Computed values

* As<sub>2</sub>Mg<sub>2</sub>Sr in P-3m1, V<sub>Sr</sub> center: r²SCAN+rVV10 with HSE06 band edges transition level ε(0/-) measured from the VBM 0.05 eV, transition level ε(0/-) measured down from the CBM 1.90 eV, transition level ε(-/2-) measured from the VBM 0.20 eV, transition level ε(-/2-) measured down from the CBM 1.75 eV